Calculated properties

Task: estimate the G₀W₀@r2SCAN, with spin-orbit coupling where it matters, averaged at 300 K, over all directions result for BaSr₂O₂(O₂) (I4/mmm).
Answer: average hole effective mass (G0W0) 1.67 m₀

Task: estimate the G₀W₀@r2SCAN, with spin-orbit coupling where it matters, averaged at 300 K, over all directions result for Ra₄ZrTi₂SnO₁₂ (R3m).
Answer: average hole effective mass (G0W0) 1.14 m₀

Task: estimate the G₀W₀@r2SCAN, with spin-orbit coupling where it matters, averaged at 300 K, over all directions result for ilmenite-type zinc metagermanate.
Answer: average hole effective mass (G0W0) 2.72 m₀

Task: estimate the G₀W₀@r2SCAN, with spin-orbit coupling where it matters, averaged at 300 K, over all directions result for GeB₄O₇ (Pmn2₁) (start: r²SCAN, carriers: holes).
Answer: average hole effective mass (G0W0) 2.24 m₀

Q: What does G₀W₀@r2SCAN, with spin-orbit coupling where it matters, averaged at 300 K, over all directions give for Mg₂InSbTe₂ (P6₃mc)?
A: The average hole effective mass (G0W0) is 0.23 m₀.

Q: What does G₀W₀@r2SCAN, with spin-orbit coupling where it matters, averaged at 300 K, over all directions give for PbMgSc₄S₈ (F4̄3m) (start: r²SCAN, carriers: holes)?
A: The average hole effective mass (G0W0) is 0.69 m₀.

Q: What does G₀W₀@r2SCAN, with spin-orbit coupling where it matters, averaged at 300 K, over all directions give for ordered In₀.₇₅Al₀.₂₅P (P4̄3m)?
A: The average hole effective mass (G0W0) is 0.69 m₀.

Task: estimate the G₀W₀@r2SCAN, with spin-orbit coupling where it matters, averaged at 300 K, over all directions result for yttrium zirconate pyrochlore (start: r²SCAN, carriers: holes).
Answer: average hole effective mass (G0W0) 1.77 m₀

Task: estimate the G₀W₀@r2SCAN, with spin-orbit coupling where it matters, averaged at 300 K, over all directions result for RhSCl (P6₃mc) (start: r²SCAN, carriers: holes).
Answer: average hole effective mass (G0W0) 1.97 m₀

Q: What does G₀W₀@r2SCAN, with spin-orbit coupling where it matters, averaged at 300 K, over all directions give for Ca3YGe2SbTeO14 (Pmna) (start: r²SCAN, carriers: holes)?
A: The average hole effective mass (G0W0) is 2.23 m₀.

Q: What does G₀W₀@r2SCAN, with spin-orbit coupling where it matters, averaged at 300 K, over all directions give for chalcopyrite ZnGeSb2 (I-42d)?
A: The average hole effective mass (G0W0) is 0.29 m₀.

Task: estimate the G₀W₀@r2SCAN, with spin-orbit coupling where it matters, averaged at 300 K, over all directions result for Tl₂Si₂O₅ (Fm3̄m).
Answer: average hole effective mass (G0W0) 2.88 m₀

Task: estimate the G₀W₀@r2SCAN, with spin-orbit coupling where it matters, averaged at 300 K, over all directions result for ZrSnSi2Se6 (P312) (start: r²SCAN, carriers: holes).
Answer: average hole effective mass (G0W0) 0.78 m₀

Task: estimate the G₀W₀@r2SCAN, with spin-orbit coupling where it matters, averaged at 300 K, over all directions result for ordered GaSb₀.₅As₀.₅ (Pna2₁) (start: r²SCAN, carriers: holes).
Answer: average hole effective mass (G0W0) 0.28 m₀

Task: estimate the G₀W₀@r2SCAN, with spin-orbit coupling where it matters, averaged at 300 K, over all directions result for BiMgZnSc₃S₈ (R3m) (start: r²SCAN, carriers: holes).
Answer: average hole effective mass (G0W0) 0.90 m₀